DFT results

one-shot HSE06 on r²SCAN+rVV10 orbitals and geometries predicts that a free-standing (110) film of 18 cation layers cut from anatase (I41/amd) TiO2 (bare) (remark: not checked against measurements; these methods wrongly put other TiO2 phases below rutile) has an energy relative to bulk rutile (P42/mnm) of 124.9 meV per cation and a bulk energy of the corresponding polymorph with respect to rutile (P42/mnm) of -90.5 meV per cation.